First-principles data

HSE06@PBE run on Sb2SeTe2, sheet, +1.2% biaxial strain in its plane (remark: doubtful) finished: electron affinity χ = 4.0 eV
PBE run on GeSSe, sheet, in the unit cell of PtSSe finished: electron affinity χ = 5.9 eV
PBE run on ScBiSeTe2, sheet, +4.8% uniaxial strain along the shortest lattice vector, other dimensions fixed finished: electron affinity χ = 4.8 eV
PBE0@PBE run on MoS2, sheet, +1% uniaxial strain along a shortest lattice vector, other dimensions held finished: electron affinity χ = 3.7 eV
LDA run on ordered In0.5Ga0.5Te, sheet (remark: doubtful) finished: electron affinity χ = 3.9 eV
LDA run on PbO, sheet finished: electron affinity χ = 2.5 eV
r²SCAN run on ordered TiSe1.5S0.5, sheet, +3% in-plane biaxial strain finished: electron affinity χ = 5.7 eV
PBE run on SnTe, sheet finished: electron affinity χ = 3.4 eV
PBE0@PBE run on GaSe, sheet finished: electron affinity χ = 3.0 eV
rSCAN run on InS, sheet finished: electron affinity χ = 3.7 eV
r²SCAN run on BiSbSe3, sheet, +2% in-plane biaxial strain (remark: doubtful) finished: electron affinity χ = 5.2 eV
r²SCAN run on Ge2SbScSe5, sheet, -1% in-plane biaxial strain (remark: doubtful) finished: electron affinity χ = 3.8 eV
PBEsol run on GeSe, sheet, +1.5% biaxial strain in its plane finished: electron affinity χ = 3.5 eV
PBE run on MoSSe, sheet (remark: doubtful) finished: electron affinity χ = 4.3 eV
PBEsol run on Al2SeS, sheet finished: electron affinity χ = 3.9 eV
rev-vdW-DF2 run on ordered GeS0.25Se0.25Te0.5, sheet, +1.6% in-plane biaxial strain finished: electron affinity χ = 3.9 eV
PBE0@PBE run on MoTe2, sheet, uniaxial strain εxx = +1.2%, x ∥ shortest lattice vector finished: electron affinity χ = 3.0 eV
LDA run on CoAlP2S6, sheet finished: electron affinity χ = 4.0 eV
AM05 run on ScSbS3, sheet finished: electron affinity χ = 4.2 eV
PBE0@PBE run on ordered In0.5Ga0.5S0.5Se0.5, sheet, -1% in-plane biaxial strain finished: electron affinity χ = 3.5 eV
LDA run on WCu2S4, sheet finished: electron affinity χ = 4.3 eV
HSE06 run on InOCl, sheet finished: electron affinity χ = 4.4 eV
HSE06 run on CrOCl, sheet finished: electron affinity χ = 4.1 eV
PBE run on MnCl3, sheet finished: electron affinity χ = 5.9 eV
PBE0@PBE run on WSSe, sheet (remark: doubtful) finished: electron affinity χ = 3.3 eV
LDA run on PtZrS4, sheet, +2% in-plane uniaxial strain perpendicular to the shortest lattice vector finished: electron affinity χ = 5.5 eV
r²SCAN run on GaTe, sheet finished: electron affinity χ = 3.7 eV
HSE06 run on CrPO4, sheet finished: electron affinity χ = 5.0 eV
WC run on Sn2CO2, sheet, +1.5% in-plane biaxial strain finished: electron affinity χ = 6.2 eV
PBE run on GaS, sheet (remark: doubtful) finished: electron affinity χ = 3.8 eV
LDA run on CdI2, sheet, +1% in-plane biaxial strain finished: electron affinity χ = 4.0 eV
rSCAN run on AlAs, sheet finished: electron affinity χ = 3.5 eV